MgO (space group F-43m, No. 216), (1 1 0)-oriented surface, d_slab = 21.2 Å; rigid-ion Morse (force field); E_surf: 1.3 J m-2; vs measured: MgO (Fm-3m): mean surface energy 1 J/m² (298 K, in vacuum)